| compound | space group | case | functional | remark | result |
|---|---|---|---|---|---|
| hydroxylated hexagonal La2O3(0001) surface at a coverage of 10.0 OH nm⁻² | - | F atom (bonded to La of the surface; accepting 2 H bonds from O) of reacted ClF3 (split into ClF2 (on La) and F (on La)), surface coverage 0.83 nm⁻² | r2SCAN on r2SCAN+rVV10 geometries | one of several forms of this termination; the surface is metastable, as it has a lower form; other products may be lower | Bader charge of F (ground state) -0.69 e |
| rhodium metal | Fm-3m, no. 225 | cleavage fracture along a (111) sheet of F_i defects, Γ_F = 4.0 nm⁻² (1 per 4 primitive 2D cells), cell charge q = 0, cleavage between atomic planes spaced by 2.19 Å, pre-cleavage state with F in the host | r2SCAN meta-GGA | r2SCAN probably overstates the clean faces' magnetism | Bader charge of F -0.66 e; shortest F-Rh distance 1.928 Å; expansion normal to the sheet 0.60 Å |
| bare β-Si3N4(0001) | - | F atom (bonded to Si of the surface; F-surface Si 1.59 Å; one of 3 alike) of reacted SF6 (split into F2S (on N) and 4 × F (on Si)), coverage 0.67 per nm² | r2SCAN on r2SCAN+rVV10 geometries | the surface is metastable, as it has a lower form; other products may be lower | Bader charge of F (ground state) -0.86 e; Bader charge of F (with the core hole, counting its charge) -0.05 e; adsorbate's gain of Bader electrons with the core hole (which overstates the charge transfer) 0.16; range of the initial-state F 1s shifts over the like atoms (highest less lowest) 0.32 eV |
| hydroxylated monoclinic HfO2(001), with 7.6 bridging OH per nm² | - | F atom (bonded to C; F-C 1.32 Å; one of 2 alike) of intact adsorbed hexafluoroacetylacetone (enol), coverage 0.95 per nm² | r2SCAN on r2SCAN+rVV10 geometries | at best metastable, as a reacted form is lower | Bader charge of F (ground state) -0.65 e; Bader charge of F (with the core hole, counting its charge) 0.07 e; adsorbate's gain of Bader electrons with the core hole (which overstates the charge transfer) 0.13 |
| an extra F atom in amorphous TiN | - | in one cell, at the most stable site, with nearby atoms Ti 2.06, Ti 2.13, Ti 2.13 Å away | r2SCAN meta-GGA | a most stable site has a host atom moved to another place, and a lower one may have been missed; a learned potential made the glass | Bader charge of F -0.83 e; rough partial volume of F 2.5 Å³; largest displacement of a host atom (one of Ti) 4.02 Å |
| fluorinated wurtzite ZnO(10-10) (F coverage 11.9 nm⁻²) | - | surface F atom (bonded to Si of the adsorbate; 0.1 Å above the adsorbate-free surface's top heavy atom) beside reacted SiH2I2 (split into FH2ISi (with F from the slab, with no bond to the surface) and I (on Zn)), surface coverage 0.75 nm⁻² | r2SCAN on r2SCAN+rVV10 geometries | the surface is metastable, as it has a lower form; other products may be lower | Bader charge of F (ground state) -0.86 e; Bader charge of F (with the core hole, counting its charge) -0.07 e |
| uncovered (110) face of molybdenum | - | F atom (bonded to Ta, and to Mo of the surface; one of 3 alike) of intact adsorbed TaF5, surface coverage 0.89 nm⁻² | r2SCAN on r2SCAN+rVV10 geometries | partly dissociated, with a bond stretched by over 18% | Bader charge of F (ground state) -0.71 e; Bader charge of F (with the core hole, counting its charge) -0.04 e; adsorbate's gain of Bader electrons with the core hole (which overstates the charge transfer) 0.63; range of the initial-state F 1s shifts over the like atoms (highest less lowest) 0.31 eV |
| hafnium nitride | Fm-3m, no. 225 | F substituting for N at the cation-centred (111) coherent twin boundary | r2SCAN meta-GGA | - | Bader charge of F (on the site nearest the fault plane) -0.93 e; distance from F to its nearest atom (on the site nearest the fault plane) 2.361 Å; Bader charge of F (far from the fault) -0.94 e; distance from F to its nearest atom (far from the fault) 2.456 Å; relaxation volume (far from the fault) 4.6 Å³ |
| α-cristobalite SiO2(101) with 4.9 single silanols per nm² | - | F atom (in HF, which has no bond to the surface; bonded to H; accepting 2 H bonds from O, donating an H bond to O) of reacted atomic F (turned into HF (with H from the slab, with no bond to the surface)), coverage 0.61 per nm² | r2SCAN on r2SCAN+rVV10 geometries | other products may be lower | Bader charge of F (ground state) -0.81 e |
| 4H-silicon carbide | - | F-Al pair (F_C–Al_Si), 4H polytype, charge 0, on the C site with 4 Si at 1.89 Å and the Si site with 4 C at 1.89 to 1.90 Å, atom: F with 1 Si at 1.70 Å and 1 Al at 1.85 Å, part of the defect | r2SCAN meta-GGA | - | Bader charge of F (ground state) -0.98 e |
| Ru(0001), with a quarter layer of O in hcp hollows (2×2) | - | F atom (bonded to Ti, and to Ru of the surface; one of 2 alike) of intact adsorbed TiF4, coverage 0.99 per nm² | r2SCAN on r2SCAN+rVV10 geometries | a bond of the surface opens | Bader charge of F (ground state) -0.69 e; Bader charge of F (with the core hole, counting its charge) -0.03 e; adsorbate's gain of Bader electrons with the core hole (which overstates the charge transfer) 0.43; range of the initial-state F 1s shifts over the like atoms (highest less lowest) 0.23 eV |
| an extra F atom in amorphous W64B20N16 | - | in one cell, at the most stable site, with nearby atoms W 2.10, W 2.38, W 2.39 Å away | r2SCAN meta-GGA | a most stable site has a host atom moved to another place, and a lower one may have been missed; a learned potential made the glass | Bader charge of F -0.78 e; rough partial volume of F 10.5 Å³; largest displacement of a host atom (one of N) 2.32 Å |
| clean AlN(10-10) surface | - | F atom (in F4Mo; bonded to Mo) of reacted MoF6 (split into F4Mo (on Al and N) and 2 × F (on Al)), surface coverage 1.08 nm⁻² | r2SCAN on r2SCAN+rVV10 geometries | other products may be lower; less sure, as electrons probably drifted into a level that the hole pulls down | Bader charge of F (with the core hole, counting its charge) 0.07 e; adsorbate's gain of Bader electrons with the core hole (which overstates the charge transfer) 0.63 |
| molybdenum disilicide | I4/mmm, no. 139 | F hopping between interstitial positions, F adjacent to 2 Si and 1 Mo at the highest saddle for diffusion parallel to the (001) plane | r2SCAN meta-GGA | - | Bader charge of F -1.04 e; Bader volume of F 8.0 Å³ |
| uncovered (111) face of aluminum | - | F atom (bonded to C; F-C 1.38 Å; one of 4 alike) of intact adsorbed hexafluorobutadiene, surface coverage 0.91 nm⁻² | r2SCAN on r2SCAN+rVV10 geometries | at best metastable, as a reacted form is lower | Bader charge of F (ground state) -0.67 e; Bader charge of F (with the core hole, counting its charge) 0.02 e; adsorbate's gain of Bader electrons with the core hole (which overstates the charge transfer) 0.45; range of the initial-state F 1s shifts over the like atoms (highest less lowest) 0.18 eV |
| (111) facet of In2O3 in the bixbyite structure, hydroxylated to 3.4 bridging OH per nm² | - | F atom (in F5W; bonded to W; F-W 1.84 Å; one of 2 alike) of the adsorbed product of the step O-H* + WF6 → O-WF5* + HF, surface coverage 0.56 nm⁻² | r2SCAN on r2SCAN+rVV10 geometries | the product may have lower forms | Bader charge of F (ground state) -0.59 e |